When Rh2Sb (Pnma) (r2SCAN structure, axes b < a < c) is calculated with r²SCAN, the ballistic conductance per area (across the (001) plane) is 0.372 ×10¹⁵ S/m², the ballistic conductance per area (across the (100) plane) is 0.278 ×10¹⁵ S/m², the ballistic conductance per area (across the (010) plane) is 0.338 ×10¹⁵ S/m², the ballistic conductance per area (across the (110) plane) is 0.328 ×10¹⁵ S/m², the ballistic conductance per area (across the (101) plane) is 0.338 ×10¹⁵ S/m² and the ballistic conductance per area (across the (011) plane) is 0.357 ×10¹⁵ S/m². We ran HSE06 on B$_2$OsSc (Pnma) (r2SCAN structure, axes b < a < c) and found that its ballistic conductance per area (across the (001) plane) is 0.197 ×10¹⁵ S/m², its ballistic conductance per area (across the (100) plane) is 0.206 ×10¹⁵ S/m², its ballistic conductance per area (across the (010) plane) is 0.198 ×10¹⁵ S/m², its ballistic conductance per area (across the (110) plane) is 0.206 ×10¹⁵ S/m², its ballistic conductance per area (across the (101) plane) is 0.198 ×10¹⁵ S/m² and its ballistic conductance per area (across the (011) plane) is 0.192 ×10¹⁵ S/m². We ran r2SCAN + spin-orbit coupling on Heusler GaNi$_2$Ti (Fm-3m) (r2SCAN structure) (remark: the lattice has imaginary phonons at 295 K in one or more functionals) and found that its ballistic conductance per area (across the (001) plane) is 0.700 ×10¹⁵ S/m², its ballistic conductance per area (across the (110) plane) is 0.770 ×10¹⁵ S/m² and its ballistic conductance per area (across the (111) plane) is 0.817 ×10¹⁵ S/m². We ran LAK on TaNi3 (Pmmn) (r2SCAN structure, axes a < c < b) and found that its ballistic conductance per area (across the (001) plane) is 0.324 ×10¹⁵ S/m², its ballistic conductance per area (across the (100) plane) is 0.591 ×10¹⁵ S/m², its ballistic conductance per area (across the (010) plane) is 0.674 ×10¹⁵ S/m², its ballistic conductance per area (across the (110) plane) is 0.587 ×10¹⁵ S/m², its ballistic conductance per area (across the (101) plane) is 0.520 ×10¹⁵ S/m² and its ballistic conductance per area (across the (011) plane) is 0.530 ×10¹⁵ S/m². When ReSiTi (P-62m) (r2SCAN structure) is calculated with r2SCAN + spin-orbit coupling, the ballistic conductance per area (across the (0001) plane) is 0.302 ×10¹⁵ S/m², the ballistic conductance per area (across the (10-10) plane) is 0.129 ×10¹⁵ S/m², the ballistic conductance per area (across the (11-20) plane) is 0.133 ×10¹⁵ S/m² and the ballistic conductance per area (across the (10-11) plane) is 0.276 ×10¹⁵ S/m². We ran HSE06 on I$_2$La (I4/mmm) (r2SCAN structure) (remark: without dispersion, so weakly bound layers or chains may lie too far apart) and found that its ballistic conductance per area (across the (001) plane) is 0.0295 ×10¹⁵ S/m², its ballistic conductance per area (across the (100) plane) is 0.211 ×10¹⁵ S/m², its ballistic conductance per area (across the (110) plane) is 0.239 ×10¹⁵ S/m², its ballistic conductance per area (across the (101) plane) is 0.204 ×10¹⁵ S/m² and its ballistic conductance per area (across the (111) plane) is 0.235 ×10¹⁵ S/m². When B$_4$Lu (P4/mbm) (r2SCAN structure) is calculated with r2SCAN + spin-orbit coupling, the ballistic conductance per area (across the (001) plane) is 0.357 ×10¹⁵ S/m², the ballistic conductance per area (across the (100) plane) is 0.214 ×10¹⁵ S/m², the ballistic conductance per area (across the (110) plane) is 0.208 ×10¹⁵ S/m², the ballistic conductance per area (across the (101) plane) is 0.322 ×10¹⁵ S/m² and the ballistic conductance per area (across the (111) plane) is 0.299 ×10¹⁵ S/m². We ran HSE06 on orthorhombic RuScSi (remark: not checked against measurements) and found that its ballistic conductance per area (across the (111) plane) is 0.591 ×10¹⁵ S/m² and its ballistic conductance per area (mean over all planes) is 0.537 ×10¹⁵ S/m². We ran HSE06 on Li2PdGa (F-43m) (r2SCAN structure) and found that its ballistic conductance per area (across the (001) plane) is 0.942 ×10¹⁵ S/m², its ballistic conductance per area (across the (110) plane) is 0.895 ×10¹⁵ S/m² and its ballistic conductance per area (across the (111) plane) is 0.916 ×10¹⁵ S/m². We ran LAK on Al6Re (Cmcm) (r2SCAN structure, axes b < a < c) and found that its ballistic conductance per area (across the (001) plane) is 0.318 ×10¹⁵ S/m², its ballistic conductance per area (across the (100) plane) is 0.189 ×10¹⁵ S/m², its ballistic conductance per area (across the (010) plane) is 0.281 ×10¹⁵ S/m², its ballistic conductance per area (across the (110) plane) is 0.237 ×10¹⁵ S/m², its ballistic conductance per area (across the (101) plane) is 0.243 ×10¹⁵ S/m² and its ballistic conductance per area (across the (011) plane) is 0.283 ×10¹⁵ S/m². When δ-Al$_3$Pd$_2$ (P-3m1) is calculated with HSE06 (remark: not checked against measurements), the ballistic conductance per area (across the (0001) plane) is 0.442 ×10¹⁵ S/m², the ballistic conductance per area (across the (10-10) plane) is 0.559 ×10¹⁵ S/m², the ballistic conductance per area (across the (11-20) plane) is 0.549 ×10¹⁵ S/m², the ballistic conductance per area (across the (10-11) plane) is 0.532 ×10¹⁵ S/m² and the ballistic conductance per area (mean over all planes) is 0.523 ×10¹⁵ S/m². When TiOsSi (Ima2) (r2SCAN structure, axes c < a < b) is calculated with PBEsol, the ballistic conductance per area (across the (111) plane) is 0.227 ×10¹⁵ S/m². When Cs$_2$Cu$_5$Se$_4$ (Cmcm) (r2SCAN structure, axes a < c < b) is calculated with LAK, the ballistic conductance per area (across the (111) plane) is 0.252 ×10¹⁵ S/m². When MgZr$_2$ (R-3m) (r2SCAN structure) is calculated with PBEsol, the ballistic conductance per area (across the (0001) plane) is 0.217 ×10¹⁵ S/m², the ballistic conductance per area (across the (10-10) plane) is 0.465 ×10¹⁵ S/m², the ballistic conductance per area (across the (11-20) plane) is 0.476 ×10¹⁵ S/m² and the ballistic conductance per area (across the (10-11) plane) is 0.462 ×10¹⁵ S/m². When BaCu$_2$Sb$_2$ (P4/nmm) (r2SCAN structure) is calculated with HSE06, the ballistic conductance per area (across the (001) plane) is 0.155 ×10¹⁵ S/m², the ballistic conductance per area (across the (100) plane) is 0.478 ×10¹⁵ S/m², the ballistic conductance per area (across the (110) plane) is 0.414 ×10¹⁵ S/m², the ballistic conductance per area (across the (101) plane) is 0.448 ×10¹⁵ S/m² and the ballistic conductance per area (across the (111) plane) is 0.402 ×10¹⁵ S/m². When CrB-type BMo (r2SCAN structure, axes c < a < b) is calculated with HSE06, the ballistic conductance per area (across the (001) plane) is 1.24 ×10¹⁵ S/m², the ballistic conductance per area (across the (100) plane) is 0.855 ×10¹⁵ S/m², the ballistic conductance per area (across the (010) plane) is 0.925 ×10¹⁵ S/m², the ballistic conductance per area (across the (110) plane) is 0.876 ×10¹⁵ S/m², the ballistic conductance per area (across the (101) plane) is 1.03 ×10¹⁵ S/m² and the ballistic conductance per area (across the (011) plane) is 1.20 ×10¹⁵ S/m².